Computed values

| compound | space group | theory | enthalpy of mixing ΔH_mix from the I-4 end members AuGaGeSe4 and AuGaGeTe4 [meV atom⁻¹] |
|---|---|---|---|
| AuGaGeTe3Se | P1 | DFT-PBE | 4.390 |